Computed values

| Compound | Case | Functional | Remark | Mean cation q$_{Bader}$ (cation layer 1 from the surface, two-face average) [e] | Mean cation q$_{Bader}$ (cation layer 2 from the surface, two-face average) [e] | Mean cation q$_{Bader}$ (cation layer 3 from the surface, two-face average) [e] | Mean cation q$_{Bader}$ (cation layer 4 from the surface, two-face average) [e] |
|---|---|---|---|---|---|---|---|
| a free-standing (011) film of 8 cation layers cut from monoclinic (P21/c) Hf0.5Zr0.5O2 | Hf and Zr in alternate planes, 1×2 cell, bare | r²SCAN+rVV10 | not checked against measurements | 2.59 | 2.65 | 2.66 | 2.66 |